Compound  Symmetry  System  Method  Calculated maximum bandgap in the neighbourhood of the Fermi energy [eV]  Calculated occupied-unoccupied gap [eV]  Total magnetic moment per cell [Bohr magnetons]  Largest single-site spin moment (m_max) [Bohr magnetons]
strontium thioaluminate  Cccm, no. 66  neutral v_Sr, 28-atom host supercell  HSE06  3.879  0.744  2  0.542